First-principles data

We ran r2SCANh on C12Cl8N4O2 (C2/m) and found that its computed smallest direct gap is 1.821 eV.
We ran DFT (PBEsol) on Sc3GaO (Pm-3m) and found that its lowest optical phonon at the zone centre (negative if imaginary) is 148.5 cm⁻¹.
When CrLaC2 (Amm2) (at p = 8 GPa) is calculated with rSCAN, the magnetic moment is 0.4 μB/atom.
When tetragonal dimolybdenum boride (I4/mcm) (under uniaxial strain of +0.5% in the [001] direction) is calculated with PBEsol+DMFT, the largest lasting moment of a d shell in the paramagnet is 0.104 μB, the largest instantaneous moment of a d shell is 1.735 μB and the mass enhancement of the quasiparticles is 1.095.